DFT results

According to PBEsol, TiPd$_{2}$In (Fm$\bar{3}$m) (remark: without LO-TO splitting) has a highest optical phonon frequency at Γ of 187 cm-1.

At the HSEsol level, Nb2Ru (I4/mmm) (remark: without LO-TO splitting) shows a highest optical phonon frequency at Γ of 282 cm-1.

According to PBEsol, Fr$_{2}$KH$_{3}$ (I4/mmm) (remark: without LO-TO splitting) has a highest optical phonon frequency at Γ of 671 cm-1.

At the PBEsol level, AuCu$_{5}$Sn$_{2}$ (Amm2) (remark: without LO-TO splitting) shows a highest optical phonon frequency at Γ of 209 cm-1.

According to r²SCAN, Ba2STe (P4/mmm) (remark: without LO-TO splitting) has a highest optical phonon frequency at Γ of 134 cm-1.

According to MACE-MPA-0 (machine-learned potential), InGa2BSb4 (R3m) (remark: without LO-TO splitting) has a highest optical phonon frequency at Γ of 452 cm-1.

At the PBEsol level, MgBe$_{2}$P$_{2}$ (P$\bar{3}$m1) (lattice parameters set to MgBe$_{2}$As$_{2}$ values) (remark: without LO-TO splitting) shows a highest optical phonon frequency at Γ of 477 cm-1.

According to PET-MAD-S 1.6 (machine-learned potential), MgHfIrAl (F$\bar{4}$3m) (remark: without LO-TO splitting) has a highest optical phonon frequency at Γ of 337 cm-1.

According to PBEsol, YPd$_{2}$Al (P6$_{3}$/mmc) (P = 3 GPa) (remark: without LO-TO splitting) has a highest optical phonon frequency at Γ of 305 cm-1.

At the GFN1-xTB (tight binding) level, InAl$_{2}$PAs$_{2}$ (I$\bar{4}$m2) (remark: without LO-TO splitting) shows a highest optical phonon frequency at Γ of 396 cm-1.

At the HSE06 level, ScRhNiCd (F$\bar{4}$3m) (remark: without LO-TO splitting) shows a highest optical phonon frequency at Γ of 222 cm-1.

At the r²SCAN level, TlInCl2F4 (C2/m) (remark: without LO-TO splitting) shows a highest optical phonon frequency at Γ of 477 cm-1.

At the LDA level, aluminum monotelluride (Fm$\bar{3}$m) ([001] axis strained uniaxially by -1.5%) (remark: without LO-TO splitting) shows a highest optical phonon frequency at Γ of 186 cm-1.

According to PBEsol, Ir2CuPtAl4 (C222) (remark: without LO-TO splitting) has a highest optical phonon frequency at Γ of 478 cm-1.

At the r²SCAN level, NaZn$_{2}$AlS$_{4}$ (I$\bar{4}$2m) (remark: without LO-TO splitting) shows a highest optical phonon frequency at Γ of 445 cm-1.

According to HSE06, CaSnWO$_{6}$ (P312) (remark: without LO-TO splitting) has a highest optical phonon frequency at Γ of 803 cm-1.